Calculated properties

When V_Ga–P_N in hexagonal gallium(III) nitride (net spin 0 μB at charge -1 and 1 μB at charge -2) is calculated with DD-r²SCAN (remark: the same atoms are lower as another defect; a lower electronic state was found; such values missed their lab check), the relaxation energy (charge -1, from the geometry of charge -2) is 0.69 eV, the Huang Rhys factor (charge -1, from the geometry of charge -2) is 16, the effective phonon energy (charge -1, along the -1/-2 configuration coordinate) is 37 meV, the relaxation energy (charge -2, from the geometry of charge -1) is 1.35 eV, the Huang Rhys factor (charge -2, from the geometry of charge -1) is 46 and the effective phonon energy (charge -2, along the -1/-2 configuration coordinate) is 27 meV. We ran hybrid DFT (HSE06) on Ca on Hf's site next to a vacancy of O in monoclinic HfO2 [P21/c] (on the O site with 3 Hf neighbours at a mean 2.08 Å, net spin 1 μB at charge +1 and 0 μB at charge 0) (remark: one charge is never the lowest (negative U); from an extrapolated curve; such values missed their lab check) and found that its relaxation energy (charge +1, from the geometry of charge 0) is 1.02 eV and its Huang Rhys factor (charge +1, from the geometry of charge 0) is 30. We ran HISS on the point defect H_i in theta-aluminium oxide [C2/m] (net spin 0 μB at charge +1 and 1 μB at charge 0) (remark: one charge is never the lowest (negative U); from an extrapolated curve; such values missed their lab check) and found that its relaxation energy (charge 0, from the geometry of charge +1) is 3.17 eV and its Huang Rhys factor (charge 0, from the geometry of charge +1) is 40. We ran HISS on the point defect Co_Si in 3C-carborundum [F-43m] (net spin 1 μB at charge 0 and 2 μB at charge -1, in a metastable form at charge -1) (remark: such values missed their lab check) and found that its relaxation energy (charge 0, from the geometry of charge -1) is 0.33 eV, its Huang Rhys factor (charge 0, from the geometry of charge -1) is 5.1, its effective phonon energy (charge 0, along the 0/-1 configuration coordinate) is 56 meV, its relaxation energy (charge -1, from the geometry of charge 0) is 0.35 eV, its Huang Rhys factor (charge -1, from the geometry of charge 0) is 5.2 and its effective phonon energy (charge -1, along the 0/-1 configuration coordinate) is 60 meV. When the point defect S_O in hafnium zirconate [Pc] (on the O site with 2 Hf + 1 Zr neighbours at a mean 2.11 Å, net spin 0 μB at charge +2 and 1 μB at charge +1, in a metastable form at charge +1) is calculated with hybrid DFT (HSE06) (remark: a lower electronic state was found; one charge is never the lowest (negative U); such values missed their lab check), the relaxation energy (charge +2, from the geometry of charge +1) is 2.63 eV and the relaxation energy (charge +1, from the geometry of charge +2) is 2.78 eV. We ran hybrid DFT (HSE06) on the point defect Ga_Ge in Ge4Se3S [P-1] (an ordered alloy, on the 2i site with 1 S + 2 Se neighbours at a mean 2.53 Å) (remark: a charge may not be stable; unreliable, as a larger cell changes the relaxation energy greatly; not checked against measurements) and found that its relaxation energy (electron capture at charge 0) is 0.42 eV and its mean phonon energy (electron capture at charge 0) is 23 meV. When N on O's site next to Zn on Ga's site in InGaZnO4 [P2/m] (with its cations ordered, on the O site with 2 Ga + 2 Zn neighbours at a mean 1.99 Å, net spin 2 μB at charge +2 and 1 μB at charge +1, in a metastable form at charge +1) is calculated with hybrid DFT (HSE06) (remark: one charge is never the lowest (negative U); such values missed their lab check), the relaxation energy (charge +2, from the geometry of charge +1) is 1.32 eV, the Huang Rhys factor (charge +2, from the geometry of charge +1) is 39, the effective phonon energy (charge +2, along the +2/+1 configuration coordinate) is 30 meV, the relaxation energy (charge +1, from the geometry of charge +2) is 1.44 eV, the Huang Rhys factor (charge +1, from the geometry of charge +2) is 42 and the effective phonon energy (charge +1, along the +2/+1 configuration coordinate) is 31 meV. When the point defect Nb_In in cubic indium(III) phosphide [F-43m] (net spin 0 μB at charge +2 and 1 μB at charge +1) is calculated with hybrid DFT (HSE06) (remark: such values missed their lab check), the relaxation energy (charge +2, from the geometry of charge +1) is 0.17 eV, the Huang Rhys factor (charge +2, from the geometry of charge +1) is 6.8, the effective phonon energy (charge +2, along the +2/+1 configuration coordinate) is 23 meV, the relaxation energy (charge +1, from the geometry of charge +2) is 0.17 eV, the Huang Rhys factor (charge +1, from the geometry of charge +2) is 6.7 and the effective phonon energy (charge +1, along the +2/+1 configuration coordinate) is 23 meV. We ran hybrid DFT (HSE06) on Se on Ge's site in zinc-blende GeSi [F-43m] (remark: unreliable, as a larger cell changes the relaxation energy greatly) and found that its relaxation energy (electron capture at charge +2) is 0.09 eV. We ran DFT (r2SCAN) on the point defect Sb_Y in C-type yttrium(III) oxide (on the Y site with 6 O neighbours at a mean 2.28 Å, net spin 0 μB at charge 0 and 1 μB at charge -1, in a metastable form at charge -1) (remark: one charge is never the lowest (negative U); from an extrapolated curve; such values missed their lab check) and found that its relaxation energy (charge -1, from the geometry of charge 0) is 1.66 eV and its Huang Rhys factor (charge -1, from the geometry of charge 0) is 75. When Ca on Ga's site next to a vacancy of O in beta-Ga2O3 [C2/m] (on the O site with 3 Ga neighbours at a mean 1.91 Å and the Ga site with 6 O neighbours at a mean 2.00 Å, net spin 0 μB at charge +1 and 1 μB at charge 0) is calculated with DFT (r2SCAN) (remark: one charge is never the lowest (negative U); such values missed their lab check), the relaxation energy (charge +1, from the geometry of charge 0) is 1.92 eV. We ran HISS on the point defect Cu_Ti in rutile (titania) (net spin 5 μB at charge +2 and 4 μB at charge +1, in a metastable form at charge +1) (remark: the same atoms are lower as another defect; depends on the cell's size; from an extrapolated curve; such values missed their lab check) and found that its relaxation energy (charge +2, from the geometry of charge +1) is 1.37 eV and its Huang Rhys factor (charge +2, from the geometry of charge +1) is 36. When the point defect C_O in hexagonal lanthanum(III) oxide (net spin 1 μB at charge +1 and 2 μB at charge 0, in a metastable form at charge 0) is calculated with DD-r²SCAN (remark: one charge is never the lowest (negative U); such values missed their lab check), the relaxation energy (charge +1, from the geometry of charge 0) is 1.20 eV, the Huang Rhys factor (charge +1, from the geometry of charge 0) is 49, the effective phonon energy (charge +1, along the +1/0 configuration coordinate) is 20 meV and the effective phonon energy (charge 0, along the +1/0 configuration coordinate) is 20 meV. When the point defect P_Al in wurtzite aluminium nitride [P63mc] (net spin 1 μB at charge +1 and 0 μB at charge 0, in a metastable form at charge +1) is calculated with DD-r²SCAN (remark: one charge is never the lowest (negative U); such values missed their lab check), the relaxation energy (charge +1, from the geometry of charge 0) is 1.50 eV, the Huang Rhys factor (charge +1, from the geometry of charge 0) is 32, the effective phonon energy (charge +1, along the +1/0 configuration coordinate) is 43 meV, the relaxation energy (charge 0, from the geometry of charge +1) is 1.84 eV, the Huang Rhys factor (charge 0, from the geometry of charge +1) is 29 and the effective phonon energy (charge 0, along the +1/0 configuration coordinate) is 60 meV. When Y on C's site in C [Fd-3m] (net spin 1 μB at charge +2 and 0 μB at charge +1) is calculated with DFT (r2SCAN) (remark: may be a broken-symmetry spin state; the spin is unsure; one charge would lose its carrier to a band; such values missed their lab check), the relaxation energy (charge +2, from the geometry of charge +1) is 0.20 eV, the Huang Rhys factor (charge +2, from the geometry of charge +1) is 9.5, the effective phonon energy (charge +2, along the +2/+1 configuration coordinate) is 21 meV, the relaxation energy (charge +1, from the geometry of charge +2) is 0.22 eV, the Huang Rhys factor (charge +1, from the geometry of charge +2) is 9.3 and the effective phonon energy (charge +1, along the +2/+1 configuration coordinate) is 24 meV. We ran DFT (r2SCAN) on Zn on Si's site next to interstitial Cr in diamond cubic Si [Fd-3m] (net spin 3 μB at charge +1 and 4 μB at charge 0) (remark: such values missed their lab check) and found that its relaxation energy (charge +1, from the geometry of charge 0) is 0.07 eV, its Huang Rhys factor (charge +1, from the geometry of charge 0) is 3.2, its effective phonon energy (charge +1, along the +1/0 configuration coordinate) is 21 meV, its relaxation energy (charge 0, from the geometry of charge +1) is 0.07 eV, its Huang Rhys factor (charge 0, from the geometry of charge +1) is 3.1 and its effective phonon energy (charge 0, along the +1/0 configuration coordinate) is 22 meV. We ran DFT (r2SCAN) on the point defect Ta_Zr in monoclinic zirconium oxide [P21/c] (net spin 0 μB at charge +1 and 1 μB at charge 0) (remark: from an extrapolated curve; such values missed their lab check) and found that its relaxation energy (charge 0, from the geometry of charge +1) is 0.54 eV and its Huang Rhys factor (charge 0, from the geometry of charge +1) is 9.4. We ran HISS on a vanadium substitutional on Sn in cassiterite (stannic oxide) (net spin 1 μB at charge +2 and 0 μB at charge +1) (remark: such values missed their lab check) and found that its relaxation energy (charge +2, from the geometry of charge +1) is 1.54 eV, its Huang Rhys factor (charge +2, from the geometry of charge +1) is 49, its effective phonon energy (charge +2, along the +2/+1 configuration coordinate) is 28 meV, its relaxation energy (charge +1, from the geometry of charge +2) is 1.42 eV, its Huang Rhys factor (charge +1, from the geometry of charge +2) is 46 and its effective phonon energy (charge +1, along the +2/+1 configuration coordinate) is 27 meV. When Ge on Si's site next to Zr on Si's site in α-quartz SiO2 [P3221] (net spin 0 μB at charge 0 and 1 μB at charge -1) is calculated with DD-r²SCAN (remark: the same atoms are lower as another defect; the pair isn't bound at some charges; from an extrapolated curve; such values missed their lab check), the relaxation energy (charge -1, from the geometry of charge 0) is 3.76 eV. When H_i–Si_Zn in wurtzite zinc(II) oxide [P63mc] (net spin 1 μB at charge +2 and 0 μB at charge +1) is calculated with hybrid DFT (HSE06) (remark: one charge is never the lowest (negative U); the pair isn't bound at some charges; such values missed their lab check), the relaxation energy (charge +2, from the geometry of charge +1) is 1.39 eV, the Huang Rhys factor (charge +2, from the geometry of charge +1) is 33, the effective phonon energy (charge +2, along the +2/+1 configuration coordinate) is 39 meV, the relaxation energy (charge +1, from the geometry of charge +2) is 1.23 eV, the Huang Rhys factor (charge +1, from the geometry of charge +2) is 22 and the effective phonon energy (charge +1, along the +2/+1 configuration coordinate) is 55 meV. When the point defect H_i in h-boron nitride (net spin 1 μB at charge 0 and 0 μB at charge -1) is calculated with hybrid DFT (HSE06) (remark: one charge is never the lowest (negative U); such values missed their lab check), the relaxation energy (charge 0, from the geometry of charge -1) is 0.82 eV, the Huang Rhys factor (charge 0, from the geometry of charge -1) is 16, the effective phonon energy (charge 0, along the 0/-1 configuration coordinate) is 47 meV, the relaxation energy (charge -1, from the geometry of charge 0) is 1.12 eV, the Huang Rhys factor (charge -1, from the geometry of charge 0) is 17 and the effective phonon energy (charge -1, along the 0/-1 configuration coordinate) is 60 meV.